Crystal, Symmetry, Method, Result
Al₂N₆W₃, Cm, the RPA on the bulk modulus (on r²SCAN's orbitals), random phase approximation (RPA) bulk modulus B 306 GPa
LaMo₂N₆Y, P4₂/mnm, r²SCAN, magnetic moment 0.00 μ_B/atom
Ba₃MnTa₂O₉ (barium manganese tantalate), P-3m1, r²SCAN+U, E_f -3.26 eV per atom
Ir₃P₂Pt₂, C2/c, r²SCAN+rVV10, volume per atom 14.5 Å^3/atom
TiTe₃ (titanium tritelluride), P2₁/m, r²SCAN+rVV10, E_f -0.58 eV per atom
HfO₄Zn₂, Pmn2₁, r²SCAN, magnetic moment 0.00 μ_B/atom
CoNi₆Zn, Fm-3m, PBEsol, modulus of rigidity (G) 99 GPa; modulus of elasticity 258 GPa
Ga₅O₄Ru, C2/m, r²SCAN, mass density 7.05 g/cc; signed distance to the hull of all other phases (positive above) 79 meV per atom; N(EF) 0.08 per eV per atom